DFT results

When a (11-20)-oriented MnBi surface (P6_3/mmc) (8.4 Å thick) is calculated with WC, the surface energy is 1.0 J/m2. When a (0 0 1)-oriented Mg2ZnO3 surface (Immm) (13.6 Å thick) is calculated with SevenNet-0+D3(BJ) (machine-learned potential), the surface energy is 2.5 J/m2. When a (1 0 1)-oriented ZnZr2 surface (I4/mmm) (12.6 Å thick) is calculated with DFT-PBE, the surface energy is 1.7 J/m2. When a (0 0 1)-oriented Ni2Cu3 surface (Immm) (18.6 Å thick) is calculated with revPBE (remark: doubtful: it includes the strain energy of another functional's geometry), the surface energy is 1.4 J/m2.